Ba₂CoTcO₆ (space group No. 225) was studied in r²SCAN+U, where its ΔEf equals -2.33 eV per atom.
Within r2SCAN, Li₄PdCdGe₂ (space group No. 115) is found to have a calculated VBM–CBM gap of 0.00 eV.
Within r²SCAN+rVV10, YbBr2 (space group Pnma) is found to have a calculated density of 6.89 g cm⁻³, an energy relative to the most stable decomposition products of 52 meV atom⁻¹ and a cohesion energy of 3.87 eV per atom.
CuP2O6 (space group C2/c) was studied in r2SCAN, where its calculated density equals 3.26 g cm⁻³ and its cohesion energy equals 5.03 eV per atom.